DFT results

Calculations on Ti₂Co₄CuRh (P4/mmm, No. 123) (superlattice, 2/2 stacking) with TM yield a DOS near EF (about ±0.4 eV) of 0.875 states/eV per atom, a spin polarisation of the electronic states near the Fermi level of -42.04 % and a largest local magnetic moment (spin contribution) of 1.113 μB.
With GGA-PBEsol, we obtain for AgGaS₂ (P4̄m2, No. 115) a theoretical E_gap of 0.56 eV. Measurements on AgGaS2 (I-42d) find a band gap of 2.7 eV.
With WC, we obtain for ScInTe₂ (P3̄m1, No. 164) (superlattice, 1/1 stacking) a DOS near EF (about ±0.4 eV) of 0.203 states/eV per atom.
Calculations on alpha-Pt₂Si with HSE yield a theoretical E_gap of 0.00 eV.